When Cs2BrClF8 in Immm is calculated with HSE, the calculated minimum direct band gap is 5.21 eV and the calculated band gap including spin-orbit coupling is 5.21 eV. We ran HSE on SnCl4·8H2O in C2/c and found that its calculated energy gap is 5.03 eV. We ran r2SCAN with spin–orbit coupling on LiBrF$_{6}$ in No. 12 and found that its r2SCAN band gap with spin-orbit coupling is 3.76 eV. When RbTl$_{2}$NpCl$_{6}$ in No. 146 is calculated with HSE, the calculated minimum direct band gap is 3.67 eV. When Y$_{3}$NiRh$_{2}$ in No. 164 is calculated with r²SCAN, the average Bader volume of Y is 14.9 Å3, the average Bader volume of Ni is 21.3 Å3 and the average Bader volume of Rh is 26.2 Å3. We ran r2SCAN shifted to the HSE06 gap on BiNbO4 in C2/c and found that its photon energy hν at the 1 per micron onset of direct absorption is 3.81 eV, its calculated absorption onset relative to the band gap is 0.10 eV, its photon energy hν at the 10 per micron onset of direct absorption is 3.92 eV, its linear absorption coefficient (direct transitions, 589 nm) is 0.00 per μm and its limiting efficiency of a 0.5-micrometre-thick solar cell based on the direct absorption spectrum is 0.2 %. We ran r²SCAN on ScVB$_{4}$ in No. 191 and found that its hyperbolic window width is 0.00 eV and its mean imaginary part of the interband dielectric function from 800 to 2500 nm is 35. When Y7O6F9 in C2 is calculated with r²SCAN, the hole effective mass along b is 0.77 m₀ and the hole effective mass along c is 17 m₀. We ran r²SCAN on Tl2Cu3RuF12 in C2/m and found that its cell volume per atom is 15.8 Å³ per atom. When Ca$_{4}$Ag$_{2}$Ge in No. 166 is calculated with r²SCAN, the product of resistivity and electron mean free path along the least favourable axis is 32.7 ×10⁻¹⁶ Ω m². We ran r²SCAN on WRh6Sb in P4/mmm and found that its calculated energy gap is 0.00 eV. We ran r²SCAN on La$_{8}$PtGa$_{2}$ in No. 12 and found that its cell volume per atom is 30.7 Å³ per atom. We ran r²SCAN on orthorhombic Sr$_{2}$Ge and found that its m$_{e}$*[010] is 0.15 m₀, its electron effective mass along a is 0.57 m₀ and its effective mass of electrons along the crystallographic c axis is 0.63 m₀. When AuCH$_{5}$SBr$_{3}$ in No. 1 is calculated with r2SCAN+rVV10, the mean net atomic charge of Au from Bader analysis is 0.39 e, the mean net atomic charge of C from Bader analysis is -0.17 e, the mean net atomic charge of H from Bader analysis is 0.12 e, the mean net atomic charge of S from Bader analysis is 0.32 e and the mean net atomic charge of Br from Bader analysis is -0.38 e. When CaHfRuO6 in P-31c is calculated with r²SCAN, the product of resistivity and electron mean free path along the least favourable axis is 73.9 ×10⁻¹⁶ Ω m² and the spin polarization P of the electric current is 100 %. When Sc$_{2}$MnZn$_{6}$ in No. 164 is calculated with r²SCAN, the g(E$_{F}$) is 0.61 per eV per atom.